## monoclinic AgCrP2Se6 (space group No. 5), nanosheet, 1L
rev-vdW-DF2 results
magnetization M: 0.30 μ_B/atom

## rhombohedral BaSrLaRuO6 (space group No. 146)
optB88-vdW results
magnetization M: 0.30 μ_B/atom

## rock-salt MnO (space group Fm-3m), (110) surface, 4.7 Å film
DFT (PBE) results
remark: not the ground state
magnetization M: 2.31 μ_B/atom

## NiFe, (110) thin film, thickness ≈ 9 Å, indexed as {100} in the underlying cubic cell, Ru substituted for the outermost Fe
optB86b-vdW results
magnetization M: 1.43 μ_B/atom

## monoclinic RuCo2 (space group No. 12)
r2SCAN meta-GGA results
magnetization M: 1.20 μ_B/atom

## RhCo (space group R-3m), (11-20) surface, 5.2 Å film
r2SCAN meta-GGA results
magnetization M: 1.56 μ_B/atom

## B2 CoFe, (110)-oriented surface, 4.0 Å thin film
DFT (PBE) results
magnetization M: 2.25 μ_B/atom

## cubic BaSrPrSbO6 (space group No. 216)
DFT (PBEsol) results
magnetization M: 0.20 μ_B/atom